First-principles data

compound & space group & system & functional & remark & result \\
\hline
rhombohedral ZnSiN$_{2}$ & No. 166 & +2% biaxial strain in the (11-20) plane, other dimensions held & DFT (PBE) & - & calculated smallest direct gap 2.575 eV \\
orthorhombic B$_{3}$NP$_{2}$ & No. 44 & - & PET-OMat-S (machine-learned potential) & - & bulk modulus 191 GPa \\
HfSiC2 & R3m & -2% uniaxial strain along [0001] & r2SCAN meta-GGA & doubtful & mean electron effective mass 0.51 electron masses \\
rhombohedral Ta$_{2}$VB$_{6}$ & No. 166 & - & DFT (PBEsol) & - & formation energy -0.73 eV per atom \\